ScPt (Cmcm) by r2SCAN+rVV10 => calculated electronic band gap 0.00 eV; vs lab value: ScPt (CsCl type, Pm-3m): band gap = 0 eV (a metal, no gap)
AgNiIn₃ (#156) by HSE => calculated electronic band gap 0.00 eV
barium gallate (BaGa₂O₄) (#5) by DFT-LDA => calculated electronic band gap 3.16 eV
BaAlGaSe₄ (#40), [001] axis strained uniaxially by +1.5% by DD-RSH-CAM => calculated electronic band gap 3.96 eV
BaZnSn (Cmcm) by HISS => calculated electronic band gap 0.00 eV
InAl₄N₂Sb₃ (#160) by HSE => calculated electronic band gap 0.00 eV
PtPdSi (#129) by r2SCAN-L => calculated electronic band gap 0.00 eV
W2Ti2S7Se (P3m1), +1.5% biaxial strain in the (0001) plane by PBEsol+DMFT => calculated electronic band gap 0.00 eV
LuVS₄ (#15) by BEEF-vdW => calculated electronic band gap 0.00 eV
Rb3K3TeS2Se3 (R3), +1.5% uniaxial strain along [1-100] by GGA-PBEsol => calculated electronic band gap 0.71 eV
rhombohedral potassium niobium oxide (#160), strained +4.5% in shear between [112̄0] and [11̄00] by GGA-PBEsol => calculated electronic band gap 1.94 eV
Li₂TlBiO₄ (#121) by HSE => calculated electronic band gap 2.16 eV
InAl₂P₃ (#44), pressure: 4 GPa by DD-RSH-CAM => calculated electronic band gap 2.21 eV
InGa₅Sb₄As₂ (#1) by r²SCAN (remark: doubtful: the gap is so narrow that the bands may be crossed or inverted) => calculated electronic band gap 0.11 eV
Sb₂Ga₂PAs₃ (#25) by PBEsol+D3(BJ) => calculated electronic band gap 0.00 eV
YInCu₂O₄ (#166), 1/1 superlattice by HSEsol => calculated electronic band gap 1.84 eV